When Ba6CuAg (No. 163) is calculated with r²SCAN, the electrons per atom (filled shells, Ba 5p) is 6.0, the band centre from the Fermi level (filled shells, Ba 5p) is -14.76 eV, the electrons per atom (filled shells, Cu 3d) is 9.9, the band centre from the Fermi level (filled shells, Cu 3d) is -3.08 eV, the electrons per atom (filled shells, Ag 4d) is 9.9 and the band centre from the Fermi level (filled shells, Ag 4d) is -5.23 eV. When C12H14Br2CuN2 (No. 14) is calculated with r2SCAN+rVV10, the electrons per atom (filled shells, C 2p) is 2.9, the band centre from the valence band top (filled shells, C 2p) is -5.42 eV, the electrons per atom (filled shells, Br 4p) is 5.6 and the band centre from the valence band top (filled shells, Br 4p) is -1.43 eV. We ran r²SCAN on Co2PdTe4 (No. 227) and found that its electrons per atom (filled shells, Te 5p) is 4.2 and its band centre from the Fermi level (filled shells, Te 5p) is -3.62 eV. When C10H13BrO4S (P-1) is calculated with r2SCAN+rVV10, the electrons per atom (filled shells, C 2p) is 2.8, the band centre from the valence band top (filled shells, C 2p) is -4.58 eV, the electrons per atom (filled shells, H 1s) is 0.7, the band centre from the valence band top (filled shells, H 1s) is -4.74 eV, the electrons per atom (filled shells, O 2p) is 4.6 and the band centre from the valence band top (filled shells, O 2p) is -3.32 eV. When GdNi2B2C (gadolinium nickel borocarbide) (No. 139) is calculated with r²SCAN, the electrons per atom (filled shells, B 2p) is 2.6, the band centre from the Fermi level (filled shells, B 2p) is -4.86 eV, the electrons per atom (filled shells, C 2p) is 3.3 and the band centre from the Fermi level (filled shells, C 2p) is -4.96 eV. We ran r²SCAN on Ca2Au3InAl4 (No. 115) and found that its electrons per atom (filled shells, Al 3p) is 2.5 and its band centre from the Fermi level (filled shells, Al 3p) is -3.09 eV. We ran r²SCAN on Sc2CoAu (No. 123) and found that its electrons per atom (filled shells, Sc 3d) is 1.9, its band centre from the Fermi level (filled shells, Sc 3d) is -2.12 eV, its electrons per atom (filled shells, Co 3d) is 7.8, its band centre from the Fermi level (filled shells, Co 3d) is -2.16 eV, its electrons per atom (filled shells, Au 5d) is 9.5 and its band centre from the Fermi level (filled shells, Au 5d) is -5.56 eV. When UFe6Ga6 (No. 71) is calculated with r²SCAN, the electrons per atom (filled shells, U 6d) is 3.3, the band centre from the Fermi level (filled shells, U 6d) is -3.08 eV, the electrons per atom (filled shells, U 5f) is 2.9, the band centre from the Fermi level (filled shells, U 5f) is -0.73 eV, the electrons per atom (filled shells, Fe 3d) is 6.7 and the band centre from the Fermi level (filled shells, Fe 3d) is -2.56 eV.